DFT results

P-Ti<sub>3</sub>AlC, lanthanum substitutional on titanium, 1 in 24 by PBEsol -> average DOS within approximately ±0.4 eV of the Fermi level 0.659 states/eV per atom
Pb<sub>5</sub>Se<sub>4</sub>Te [C2/m] by PBEsol -> shortest nearest-neighbor distance 3.024 angstrom
PdNiGe [Pmn2<sub>1</sub>], (100) slab, 5.9 Å film by PBEsol -> work function φ 4.78 eV
SnGe2 [P-3m1], (10-11) surface, 7.0 Å film, hydrogen-capped by r²SCAN -> work function φ 4.34 eV
W4Mo [R-3m], (0001) surface, 9.1 Å film by EAM (force field) -> surface energy per unit area 3.34 J/m2
Ni2SeS [P-6m2], (11-20) surface, 3.6 Å film by PBE -> avg. NN distance r<sub>NN</sub> 2.255 angstrom, slab thickness between the outermost nuclei 2.453 angstrom, shortest nearest-neighbor distance 2.210 angstrom
InBiGaAlSb4 [I-4], (100) surface, 15.9 Å film by r²SCAN (remark: doubtful: the cell's symmetry or starting geometry may have kept it from a lower structure) -> CBM depth below vacuum 4.60 eV
RuIrSi4 [R-3m], (11-20) surface, 4.0 Å film by PBE -> work function φ 4.72 eV
TiAl<sub>2</sub> [Cmmm], (010) slab, 18.1 Å film by WC -> work function φ 4.29 eV
B2 CoAl [Pm-3m], (110) surface, 22.2 Å film by WC (remark: doubtful: it includes the strain energy of another functional's geometry) -> surface energy per unit area 2.37 J/m2
Nb<sub>3</sub>VN<sub>4</sub> [P-6m2] by WC -> average DOS within approximately ±0.4 eV of the Fermi level 0.292 states/eV per atom
SnZnSe2 [R3m], sheet, 2 layers by PBE+D3(BJ) -> cleavage energy E<sub>cl</sub> 0.40 J/m2